Compound  Space group  Method  Magnitude of the Mn quadrupole coupling constant [MHz]  Highest Mn NQR frequency [MHz]
CuMnTe4  P2/m  r2SCAN+rVV10  6.18  1.64